Computed values

| Crystal | Space group | Theory | Result |
|---|---|---|---|
| tetragonal Ge₂Si | P4₂/ncm | r²SCAN | density 4.25 g/cm3; energy relative to competing phases 50 meV per atom; cohesive energy per atom 4.09 eV atom⁻¹ |
| trigonal IrGe₄ | P3₁21 | r²SCAN | density 9.16 g/cm3; energy relative to competing phases 38 meV per atom; cohesive energy per atom 4.65 eV atom⁻¹; electronic DOS g(EF) 0.23 per eV per atom |
| CuAl2PN4 | I-42m | r²SCAN | density 4.26 g/cm3; energy relative to competing phases -46 meV per atom; cohesive energy per atom 5.21 eV atom⁻¹ |
| V4Mn5Al | P4/m | r²SCAN | density 6.24 g/cm3; energy relative to competing phases 10 meV per atom; cohesive energy per atom 4.12 eV atom⁻¹; electronic DOS g(EF) 0.40 per eV per atom |